DFT results

SiH2(NMe2)2 adsorbed on α-quartz SiO2(0001) with 9.7 geminal silanols per nm² (non-dissociative adsorption, θ = 0.70 nm⁻²) was studied in RPBE-D3//r2SCAN+rVV10 (remark: the same calculation in r2SCAN+rVV10 missed its lab check), where its adsorption energy E$_{ads}$ (negative = exothermic) equals -0.59 eV.